Computed values

- NbTaTiHfB8 [Pmmm, #47]: PBEsol average distance d_avg from Hf to the 12 nearest atoms 2.436 Å
- Ta3Hf3Ti2Si8 [Pmm2]: PBE average distance d_avg from Hf to the 12 nearest atoms 2.922 Å